Simulation summary

| formula | space group | theory | mixing energy relative to MgTl2ZnF6 and MgIn2ZnF6 in the Fm-3m structure [meV per atom] |
|---|---|---|---|
| MgTlInZnF6 | No. 216 | AM05+U | -0.096 |